First-principles data

1. GeSiN2O (Cc), (010) surface, slab thickness = 5.6 Å: DFT (PBEsol) calculated Eg^dir 2.126 eV